First-principles data

DFT-PBE run on Al6P5As [P3m1], neutral P vacancy (site 2 of 5), 36-atom cell finished: calculated HOMO-LUMO energy gap ΔEHL = 0.000 eV
DFT (LDA) run on hexagonal Ga2TeSe [P-6m2], zinc substituting for gallium (next to 1 Ga and 3 Te), 1 of 16 replaced finished: calculated HOMO-LUMO energy gap ΔEHL = 0.000 eV
revTPSS run on rhombohedral SnPbSeTe [R3m] finished: calculated HOMO-LUMO energy gap ΔEHL = 0.127 eV
AM05 run on monoclinic GeSi9 [Cm], neutral vacancy on the silicon sublattice (site 5 of 9), cell size N_atoms = 30 finished: calculated HOMO-LUMO energy gap ΔEHL = 0.000 eV
DFT-PBE run on SnGe4Si [P3m1], Ga substituting for Si, 1 in 4 finished: calculated HOMO-LUMO energy gap ΔEHL = 0.000 eV
DFT-PBE run on GeSe2, 2D slab finished: calculated HOMO-LUMO energy gap ΔEHL = 0.000 eV, calculated max. energy gap near EF = 0.506 eV
DFT-PBE run on cubic SnSi3Ge4 [P-43m], antimony substituting for silicon, 1 of 12 replaced finished: calculated HOMO-LUMO energy gap ΔEHL = 0.000 eV
DFT-HSE06 run on Au2P3 [C2/m], As substituting for P (3-fold site), 1 in 18 finished: calculated HOMO-LUMO energy gap ΔEHL = 0.103 eV
DFT-PBEsol run on trigonal Hg3Cd3Se2Te4 [P3m1], neutral vacancy on the mercury sublattice (site 1 of 3), cell size N_atoms = 36 finished: calculated HOMO-LUMO energy gap ΔEHL = 0.000 eV
DFT-PBE run on trigonal GaInP2 [P3m1], cadmium substituting for gallium (site 3 of 3), with 16.7% cadmium finished: calculated HOMO-LUMO energy gap ΔEHL = 0.000 eV
HSE03 run on In2GaN3 [P63mc], C substituting for N (next to 1 Ga and 3 In), 16.7% C finished: calculated HOMO-LUMO energy gap ΔEHL = 0.000 eV
DFT-r2SCAN run on In2Al2AsSb3 [Pmm2], Ti substituting for In (next to 4 Sb), 25% Ti finished: calculated HOMO-LUMO energy gap ΔEHL = 0.000 eV
vdW-DF-C09 run on trigonal Mo2W2Se7Te [P3m1], neutral vacancy on the tungsten sublattice (next to 6 Se), cell size N_atoms = 36 finished: calculated HOMO-LUMO energy gap ΔEHL = 0.000 eV
DFT-PBE run on WZ AlAs, germanium substituting for aluminum, with 25% germanium finished: calculated HOMO-LUMO energy gap ΔEHL = 0.000 eV
DFT-PBEsol run on alpha-Li3BN2, silicon substituting for boron, 1 of 4 replaced finished: calculated HOMO-LUMO energy gap ΔEHL = 0.020 eV
DFT (LDA) run on hexagonal GaBS2 [P-6m2], carbon substituting for boron, (0001) biaxial strain ε∥ = -1.2% (ordered-cell indexing), 25% C (remark: doubtful: a missing or small moment may come from starting with too little spin, or none) finished: calculated HOMO-LUMO energy gap ΔEHL = 0.000 eV